Calculated properties

[r²SCAN-D4//ωB97X-D3(BJ)] gas-phase dissociation CoCp(C2H4)2 → Co(C2H4)2 + Cp (remark: not checked against measurements; the double hybrid and the other functionals disagree): D_0 = 2.96 eV
[r²SCAN+rVV10] model native oxide of Mo: a-MoO3, 4.1 OH nm⁻², MoO2Cl2 adsorbed on a full inhibitor layer of 3-hexyne (bound by hexyne + H* → C6H11*; 2.7 per nm²), lateral cell area: 1.46 nm² (remark: one patch of a glass that a learned potential made): closest approach of the molecule's Mo to any surface O atom = 2.18 Å, vertical position of the precursor's Mo atom relative to the topmost non-hydrogen atom of the unperturbed layer, positive above = -0.7 Å, net QTAIM (Bader) charge of the adsorbed species = -0.12 e
[HSE06 on r²SCAN+rVV10 geometries] Y-substituted Pbca ZrO2 (antipolar orthorhombic), Y/(all cations) = 18.8%, compensating O vacancy site fraction = 4.69%, fully relaxed, single Zr26Y6O61 SQS (remark: not checked against measurements; the polar phase is strongly distorted; a more distorted form of the stress-free polar phase is lower; the antipolar phase is strongly distorted; a more distorted form of the stress-free antipolar phase is lower): highest occupied state relative to that of the ferroelectric Pca2_1 phase (anion alignment) = -0.01 eV, conduction band edge relative to that of the polar Pca21 phase, with levels aligned at the anions = -0.04 eV
[HSE06 on r²SCAN geometries] a-In-Ga-O (cation ratio In:Ga = 1:5), In atom (bonded to 6 O at 2.09 to 2.54 Å), quenched sample no. 1, free of defects (remark: such values missed their lab check, which had only other elements; a learned potential made the glass; the sign means little, as η is near 1): QCC C_Q for In-115 = -174 MHz
[r²SCAN ΔSCF on HSE06 geometries] SiO2 on Si3N4, N atom (bonded to 3 Si at 1.69 to 1.78 Å; 2.9 Å from the defect's centre; 6.5 Å into the amorphous Si3N4 from the interface) at an N vacancy (charge -1; 4.6 Å into the amorphous Si3N4 from the interface) in a stack (remark: atoms' shifts narrowly missed their lab check; one small model of the interface): N 1s core-level shift relative to the same atom in the defect-free structure = -0.42 eV
[rev-vdW-DF2] HCOOH* + F* → HCOO* + HF* on Mo(110) (10.7 F/nm² precoverage), simulation cell of 1.12 nm² in the surface plane (remark: this method missed its lab check on clean surfaces' barriers; an adsorbed state may be short-lived; the layer rearranges into a higher form than its reference, and a lower one may exist; the layer has a lower arrangement that the search missed): activation energy of the reverse reaction from the separately adsorbed products = 0.38 eV
[PBE0-D3(BJ)/SMD//B3LYP-D4 with no outer waters and a literature proton hydration energy] aqueous half-reaction [MoO(OH)(H2O)4]²⁺ + e⁻ ⇌ [Mo(OH)3(H2O)3]⁺ (remark: the same calculation in ωB97M-V/SMD missed its lab check; the method's mean absolute error on like measurements is 0.38 V): standard reduction potential vs. SHE = 0.22 V
[rev-vdW-DF2] Ge(110) surface with all other sites capped by H, band of the symmetric Si-H stretch of SiH3 bonded to Ge (one mode per cell) at the reacting site before the step SiH3* → SiH* + H2(g) (at two bonded surface atoms (Ge-SiH3 and Ge-H)), lateral cell size 1.4 nm² (remark: not checked against measurements): infrared intensity per cell for polarization perpendicular to the surface = 29 km/mol
[HSE06 hybrid DFT] interstitial O in non-crystalline In-Zn oxide of metal ratio In:Zn = 5:1, at a site where it relaxes in charge state 0 to a peroxide ion, with O–In bonds of 2.19, 2.20 and 2.64 Å on one O and 2.13 and 2.29 Å on the other (remark: a learned potential made the glass; not checked against measurements, and a related check on crystals missed; a single hole may be bound too weakly; one site in one model; includes a lasting rearrangement of the glass): acceptor level (0/-1) below E_c = -0.10 eV, acceptor level (0/-1) above E_v = 2.01 eV
[DD-PBE0 on r²SCAN geometries] Na_i in a-C:H with 36 at.% H, most stable site in each amorphous cell, cell-averaged (remark: not checked against measurements; the glass is a bond-switching model): donor level (+1/0) above E_v = 2.52 eV
[a mean-field microkinetic model on optB88-vdW//rev-vdW-DF2 (worse than guessing on published processes)] thermal ALD cycle Ni(PF3)4 → purge → Si2H6 → purge for NiSi2 on the Si-terminated (111) surface of NiSi2, doses: 10 Pa for 2 s then 100 Pa for 10 s, with 5 s purges (remark: this model missed its lab check; no growth of NiSi2; that may be false, as this functional puts deposition too far uphill; not yet steady): net Ni loading per cycle at T = 100 °C = 0.00 atoms/nm², net Si loading per cycle at T = 100 °C = 0.00 atoms/nm²
[LC-ωPBE-D3(BJ)/SMD//B3LYP-D4 with no outer waters] aqueous conversion of [Cu(CHO2)(H2O)2] (distorted T-shaped, singlet, ligand bound by 1 carboxyl O) to [Cu(CHO2)(H2O)] (linear, singlet, ligand bound by 1 carboxyl O), balanced by liquid water; ligand, in any protonation state: formate (remark: not checked against measurements): ΔG° at 25 °C = -10.8 kJ/mol